Q: What does AM05 give for tetragonal Cu2 Ir1 [#139] ((110) biaxial strain, ε∥ = -1.5%, ε⊥ = 0)?
A: The density of states within about 0.2 eV of the Fermi level is 0.862 states/eV per atom, the mean Fermi velocity is 3.852 10⁵ m/s, the energy relative to the unstrained cell is 8.709 meV/atom and the mean in-plane stress, positive in tension is -7.758 GPa.

Q: What does PBEsol give for rhombohedral Ga1 In1 P1 Sb1 [#160]?
A: The density of states within about 0.2 eV of the Fermi level is 0.151 states/eV per atom and the mean Fermi velocity is 3.884 10⁵ m/s.

Task: estimate the r2SCAN+rVV10 result for hexagonal Re1 S1 Se1 [#186] (pressurized to 3 GPa).
Answer: density of states within about 0.2 eV of the Fermi level 0.675 states/eV per atom

Q: What does r2SCAN+SOC give for cubic Au1 Ga3 [#223] (remark: doubtful)?
A: The density of states within about 0.2 eV of the Fermi level is 0.415 states/eV per atom.

Task: estimate the rev-vdW-DF2 result for η-Hf3N2 [R-3m] (+2% biaxial strain in the (0001) plane).
Answer: density of states within about 0.2 eV of the Fermi level 0.305 states/eV per atom, energy relative to the unstrained cell 14.69 meV/atom and mean in-plane stress, positive in tension 8.235 GPa

Q: What does WC give for trigonal Ag2 H6 Li1 [#150]?
A: The density of states within about 0.2 eV of the Fermi level is 0.112 states/eV per atom.

Task: estimate the PBEsol result for W2Ta2Si3Ge [Pmm2].
Answer: density of states within about 0.2 eV of the Fermi level 0.530 states/eV per atom

Task: estimate the WC result for ZrC [Fm-3m] (on the lattice of NbC).
Answer: density of states within about 0.2 eV of the Fermi level 0.134 states/eV per atom

Task: estimate the PBEsol result for GaAl2BSb4 [P3m1].
Answer: density of states within about 0.2 eV of the Fermi level 0.055 states/eV per atom

Task: estimate the rev-vdW-DF2 result for cubic Al1 Nb1 Ru1 Ti1 [#216] (pressurized to 2.5 GPa).
Answer: density of states within about 0.2 eV of the Fermi level 1.298 states/eV per atom and mean Fermi velocity 2.504 10⁵ m/s

Q: What does LDA give for orthorhombic Ge1 Nb1 Si1 V1 [#25] (pressurized to 10 GPa)?
A: The density of states within about 0.2 eV of the Fermi level is 0.456 states/eV per atom.

Task: estimate the vdW-DF result for NbPF [Cmmm] (-1.2% uniaxial strain along [010]).
Answer: density of states within about 0.2 eV of the Fermi level 0.449 states/eV per atom

Task: estimate the PW91 result for monoclinic Ni2 Pd1 Pt1 Si4 [#6] ((010) in-plane biaxial strain of -2%).
Answer: density of states within about 0.2 eV of the Fermi level 0.333 states/eV per atom, energy relative to the unstrained cell 5.926 meV/atom and mean in-plane stress, positive in tension -3.233 GPa

Task: estimate the PW91 result for hexagonal BaZrSe3 (barium zirconium selenide) [#194] (fixed BaZrS3 cell).
Answer: density of states within about 0.2 eV of the Fermi level 0.260 states/eV per atom

Task: estimate the PBE result for MnCoSb2As2 [Pm] (at 16 GPa).
Answer: density of states within about 0.2 eV of the Fermi level 0.523 states/eV per atom, spin polarisation near the Fermi level -58.38 % and largest spin moment on one atom 0.716 μB

Q: What does PBEsol give for rhombohedral Bi1 O3 Ru1 [#161] (uniaxial strain ε = +1.2% along [0001])?
A: The density of states within about 0.2 eV of the Fermi level is 0.637 states/eV per atom, the energy relative to the unstrained cell is 0.658 meV/atom and the uniaxial stress, positive in tension is 1.687 GPa.

Task: estimate the SCAN result for AuCu3-type ScIn3 [Pm-3m] (+2% biaxial strain in the (001) plane).
Answer: density of states within about 0.2 eV of the Fermi level 0.445 states/eV per atom and mean Fermi velocity 6.350 10⁵ m/s

Task: estimate the r2SCAN result for tetragonal B1 In1 Sb2 [#115] (uniaxial strain ε = +1.5% along [001]) (remark: doubtful).
Answer: density of states within about 0.2 eV of the Fermi level 0.084 states/eV per atom

Q: What does PBE give for ZrTi4N5 [Immm] (at 3 GPa)?
A: The density of states within about 0.2 eV of the Fermi level is 0.395 states/eV per atom.

Q: What does PW91 give for tetragonal Al2 Ni1 Ta1 [#119]?
A: The density of states within about 0.2 eV of the Fermi level is 0.753 states/eV per atom and the mean Fermi velocity is 3.186 10⁵ m/s.

Q: What does PBE give for orthorhombic Nb1 Ru1 [#65]?
A: The density of states within about 0.2 eV of the Fermi level is 1.208 states/eV per atom and the mean Fermi velocity is 4.477 10⁵ m/s.

Task: estimate the LAK result for rhombohedral C1 Hf1 Nb1 Si1 [#160].
Answer: density of states within about 0.2 eV of the Fermi level 0.669 states/eV per atom and mean Fermi velocity 3.646 10⁵ m/s

Task: estimate the PBEsol result for HfSi3C2Ge2 [Cm].
Answer: density of states within about 0.2 eV of the Fermi level 0.127 states/eV per atom

Task: estimate the WC result for Ca2LaCP [P4mm] (+1.5% biaxial strain in the (001) plane).
Answer: density of states within about 0.2 eV of the Fermi level 0.116 states/eV per atom

Q: What does PBEsol give for rhombohedral Hf4 N5 Zr1 [#166] ((010) in-plane biaxial strain of +2%)?
A: The density of states within about 0.2 eV of the Fermi level is 0.309 states/eV per atom, the energy relative to the unstrained cell is 14.93 meV/atom and the mean in-plane stress, positive in tension is 10.16 GPa.

Task: estimate the SCAN result for rhombohedral Ga1 In1 Te2 [#166].
Answer: density of states within about 0.2 eV of the Fermi level 0.405 states/eV per atom and mean Fermi velocity 9.484 10⁵ m/s

Task: estimate the PBE result for BiVN2F2 [Cmmm] (+6.75% shear strain between [001] and [100]).
Answer: density of states within about 0.2 eV of the Fermi level 0.319 states/eV per atom, spin polarisation near the Fermi level 11.23 %, largest spin moment on one atom 1.116 μB, energy relative to the unstrained cell 13.51 meV/atom and shear stress 4.549 GPa

Q: What does r2SCAN give for tetragonal Al2 Nb1 O6 Sr1 [#121]?
A: The density of states within about 0.2 eV of the Fermi level is 0.373 states/eV per atom.

Q: What does LDA give for orthorhombic Co1 Ni1 Sn2 [#51]?
A: The density of states within about 0.2 eV of the Fermi level is 0.748 states/eV per atom, the spin polarisation near the Fermi level is -31.22 % and the largest spin moment on one atom is 0.666 μB.

Task: estimate the PBEsol result for CsCl-type lithium auride [#221].
Answer: density of states within about 0.2 eV of the Fermi level 0.251 states/eV per atom, mean Fermi velocity 8.818 10⁵ m/s and energy relative to the P2/m structure -87.72 meV/atom

Q: What does PBE+D3(BJ) give for monoclinic In1 Sn1 [#12] (fixed AgIn cell)?
A: The density of states within about 0.2 eV of the Fermi level is 0.453 states/eV per atom.

Q: What does r2SCAN+rVV10 give for rhombohedral C1 Si1 W2 [#166]?
A: The density of states within about 0.2 eV of the Fermi level is 0.508 states/eV per atom and the mean Fermi velocity is 5.281 10⁵ m/s.